DFT results

hydroxylated wurtzite-phase ZnO(0001) surface, with 5.6 bridging OH per nm², reaction O-H* + InCl3 → O-InCl2* + HCl (first ligand exchange), computational cell spanning 1.08 nm^2 by rev-vdW-DF2//r2SCAN+rVV10 (remark: r2SCAN+rVV10 missed its lab check on barriers; the polar slab has an unscreened field; the saddle may be that of another motion) → activation barrier (from an intermediate) 2.16 eV, transition-state energy (relative to the separated reactants) -1.17 eV, reverse barrier (from an intermediate) 1.02 eV, overall barrier (largest rise from any state to a later one, desorption included) 2.49 eV
amorphous As2Se3, reaction As-Se + HCl → As-Cl + H-Se of one molecule with one As-Se bond, at one 2.4 Å bond picked as typical, with the attacked As bonded to 3 Se, and the leaving Se to 1 Se and 1 As at an angle of 97° to the bond by r2SCAN+rVV10 (remark: barely checked against measurements; a learned potential made the glass; other bonds change too; probably about 0.2 eV too low, to judge by coupled cluster on molecules; the highest of 2 saddles) → activation barrier (from the molecule's lowest state beside the bond) 1.30 eV
bare (111) facet of Cu2O, etch step COF2(g) → COF (on 1 Cu and 1 O) + F (on 2 Cu), with the surface's Cu-Cu formed, and Cu-Cu, Cu-Cu, Cu-O and Cu-O parted (COF2 breaking its C-F bond), in-plane supercell area: 1.24 nm2 by rev-vdW-DF2//r2SCAN+rVV10 (remark: not checked against measurements; the path starts from an adduct; the reference surface relaxed to a lower form; the saddle covers only a later part of the step; the surface is metastable, as it has a lower form) → activation barrier (from the adsorbed state) 0.20 eV, transition-state energy (relative to the separated reactants) -0.38 eV, overall barrier (largest rise from any state to a later one) 0.20 eV
clean InAs(001)-(2×4)β2, reaction PH3(g) → PH2* + H* (dissociative adsorption; PH2 goes to the In atom and H to the As atom) at a threefold atom at the trench's edge and the dimer atom that it bears (bare In and bare As), 2.96 nm² simulation cell by rev-vdW-DF2//r2SCAN+rVV10 (remark: r2SCAN+rVV10 missed its lab check on barriers) → activation barrier (from the adsorbed state) 1.16 eV, transition-state energy (relative to the separated reactants) 0.63 eV, reverse barrier 1.04 eV
SrF2(111), ligand transfer F* + AlCl(CH3)2 → CH3* + AlFCl(CH3), which hands CH3 to a top Sr atom (originally bonded to 7 F), in-plane supercell area: 1.29 nm2 by ωB97M-V//r2SCAN+rVV10 (remark: r2SCAN+rVV10 missed its lab check on barriers; a higher saddle may lie on the way) → activation barrier (from the adsorbed state) 2.47 eV, transition-state energy (relative to the separated reactants) 0.53 eV, reverse barrier (from the adsorbed products) 1.46 eV, overall barrier (largest rise from any state to a later one, desorption included) 3.13 eV
low-density amorphous SiO2, reaction Si-O + H2 → Si-H + H-O of one molecule with one Si-O bond, via the lowest-energy TS located among the bonds studied by PBE0-D3(BJ) on r2SCAN+rVV10 geometries (remark: barely checked against measurements; the glass is a bond-switching model; probably about 0.2 eV too low, to judge by coupled cluster on molecules) → activation barrier (from the molecule's lowest state beside the bond) 2.06 eV
otherwise hydrogen-covered germanium (111) surface, reaction CH3* + H* → CH4(g) (recombinative desorption) at two neighbouring top atoms (Ge-CH3 and Sn-H), 1.25 nm² simulation cell by RPBE//r2SCAN+rVV10 (remark: r2SCAN+rVV10 missed its lab check on barriers) → activation barrier 2.06 eV, reverse barrier (from the adsorbed products) 1.85 eV
dimer-reconstructed Ge(100)-(2×1) surface with each dimer atom capped by one I, etch step (*Ge)2(*GeI)GeI + H2O(g) → (*Ge)2GeI(OH) + *GeHI (H2O breaking the Ge-Ge dimer bond), in-plane supercell area: 1.28 nm2 by rev-vdW-DF2//r2SCAN+rVV10 (remark: r2SCAN+rVV10 missed its lab check on barriers) → activation barrier (from the adsorbed state) 1.99 eV, transition-state energy (relative to the separated reactants) 1.84 eV, reverse barrier 0.70 eV
otherwise hydrogen-covered silicon (111) surface, reaction Si3H8(g) → SiH(SiH3)2* + H* (dissociative adsorption) at two neighbouring top atoms (bare Si and bare Si), 1.15 nm² simulation cell by rev-vdW-DF2//r2SCAN+rVV10 (remark: r2SCAN+rVV10 missed its lab check on barriers; a lower path may exist) → activation barrier (from the adsorbed state) 0.12 eV, transition-state energy (relative to the separated reactants) -0.54 eV, reverse barrier 2.19 eV, overall barrier (largest rise from any state to a later one) 0.12 eV
NH2/NH-terminated a-Si3N4 (4.3 NH2 nm⁻², 4.3 NH nm⁻²), etch step (*N)3Si(NH2) + HF(g) + NH3(g) → (*N)2SiF(NH2) + *NH + NH3(g) (HF breaking the Si-N back bond, with NH3 as the proton's relay), four-coordinate Si site, Si-N = 1.73/1.73/1.79/1.79 Å in the initial state, 1.79 Å bond dissociates, 1.16 nm² periodic cell by r2SCAN+rVV10 (remark: this method missed its lab check on barriers; a higher saddle may lie on the way; a lower path may exist; its edge-sharing tetrahedra may be unusually reactive; one patch of a glass that a learned potential made; one site of one small amorphous model; other bonds change too; the saddle covers only a later part of the step; the surface is metastable, as it has a lower form) → activation barrier (from the adsorbed state) 1.00 eV, transition-state energy (relative to the separated reactants) -0.51 eV, overall barrier (largest rise from any state to a later one, desorption included) 1.00 eV
Ru(0001) with 1.0×10¹⁴ O/cm² on its terrace, etch step *RuO3 + *O → RuO4(g) (the Ru is an adatom, and takes O from the terrace), in-plane supercell area: 1.01 nm2 by RPBE//r2SCAN+rVV10 (remark: not checked against measurements; a higher saddle may lie on the way; the saddle may be that of another motion) → activation barrier 1.19 eV
amorphous AlOF, ligand transfer F* + AlH(CH3)2 → H* + AlF(CH3)2, which hands H to a top Al atom (originally bonded to 4 F and 2 O), 1.39 nm² cell by RPBE//r2SCAN+rVV10 (remark: r2SCAN+rVV10 missed its lab check on barriers; a higher saddle may lie on the way; a lower path may exist; one site of one small amorphous model; the barrier may be largely the molecule's release from another site; the saddle may be that of another motion; the starting site has a lower form) → activation barrier (from the adsorbed state) 1.43 eV, transition-state energy (relative to the separated reactants) 0.62 eV, reverse barrier (from the adsorbed products) 1.19 eV
Nb2O5 in non-crystalline form, reaction Nb-O + CH3OH → Nb-OCH3 + H-O of one molecule with one Nb-O bond, one bond chosen for a low-lying TS, d(Nb–O) = 3.39 Å, ∠Nb–O–Nb = 113° and 134° from this bond, 5 O on the attacked Nb, 2 Nb on the leaving O by PBE0-D3(BJ) on r2SCAN+rVV10 geometries (remark: barely checked against measurements; a learned potential made the glass; other bonds change too; probably about 0.2 eV too low, to judge by coupled cluster on molecules; the search is unsure in glasses with a metal; the attacked bond doesn't fully break) → activation barrier (from the molecule's lowest state beside the bond) 0.22 eV
otherwise clean InP(111)A-2×2, reaction AsH2C(CH3)3(g) + Cl* → AsHC(CH3)3* + HCl(g) (exchange with a surface group; the molecule's H atom bonds to the surface group's Cl atom, and the rest of the molecule stays on the surface) at a surface In atom, neighbouring P site occupied by H, cell area 1.80 nm² by rev-vdW-DF2//r2SCAN+rVV10 (remark: not checked against measurements) → activation barrier (from the adsorbed state) 1.19 eV, transition-state energy (relative to the separated reactants) 0.41 eV, reverse barrier (from the adsorbed products) 0.01 eV, overall barrier (largest rise from any state to a later one, desorption included) 1.42 eV
fluorinated bixbyite In2O3(111) with 3.4 F/nm², ligand transfer F* + HCl → Cl* + HF, which hands Cl to a top In atom (originally bonded to 3 O and 3 F), in-plane supercell area: 1.78 nm2 by ωB97M-V//r2SCAN+rVV10 (remark: r2SCAN+rVV10 missed its lab check on barriers; a barrierless path may exist; the reagent may bind far more strongly at the surface's O) → activation barrier (from the adsorbed state) 0.40 eV, overall barrier (largest rise from any state to a later one, desorption included) 1.00 eV
a-Si2N2O (1.7 NH2 nm⁻², 3.4 OH nm⁻², 3.4 NH nm⁻²), etch step (*NH)(*O)SiF2 + HCl(g) → (*O)SiClF2···*NH2 (HCl adding across the Si-N back bond; once the site has reacted with 1 HF), Si center with initial d(Si–F) = 1.58, 1.60 Å, d(Si–O) = 1.62 Å and d(Si–N) = 1.68 Å, cell area 1.18 nm² by r2SCAN+rVV10 (remark: this method missed its lab check on barriers; a higher saddle may lie on the way; a proton is already shared or passed in the adsorbed state; its edge-sharing tetrahedra may be unusually reactive; one patch of a glass that a learned potential made; one site of one small amorphous model; other bonds change too; the saddle covers only a later part of the step; the surface is metastable, as it has a lower form) → activation barrier (from the adsorbed state) 0.81 eV